First-principles data

We ran r2SCAN+rVV10//rev-vdW-DF2 on H2O* + O* → 2 OH* on Rh(211) with 7.5 O/nm² precoverage (A = 1.07 nm²) (remark: the same calculation in rev-vdW-DF2 missed its lab check on clean surfaces' barriers; the layer rearranges into a higher form than its reference, and a lower one may exist; the slab's lower magnetic state isn't used) and found that its activation barrier with respect to the separately adsorbed reactants is 0.16 eV, its reverse Ea relative to isolated adsorbed products is 1.01 eV and its change in apparent activation energy relative to the clean surface, both measured from the gas phase is 1.26 eV.

When the surface step Zr(C2H5)F3* + H* → ZrF3* + C2H6* on the Al-terminated (110) surface of D0_23 ZrAl3 is calculated with r2SCAN+rVV10//rev-vdW-DF2 (remark: the same calculation in rev-vdW-DF2 missed its lab check; the saddle is only one stage's, and another may be higher; DFT didn't follow the whole path), the activation barrier with respect to the separately adsorbed reactants is 0.79 eV.

We ran optB88-vdW//rev-vdW-DF2 on the CH3NC(CH3)NC + O → CH2NC(CH3)NC + OH reaction with all species adsorbed on Co(0001) (remark: the same calculation in rev-vdW-DF2 missed its lab check) and found that its activation barrier with respect to the separately adsorbed reactants is 1.43 eV.

We ran RPBE//rev-vdW-DF2 on the reaction of adsorbed Al(CH3)2 with adsorbed CuCl to form adsorbed Al(CH3)2Cl and an adsorbed copper atom on Al/Cu-terminated η2-CuAl(001), with cell axes ordered b < c < a and found that its activation barrier with respect to the separately adsorbed reactants is 0.28 eV.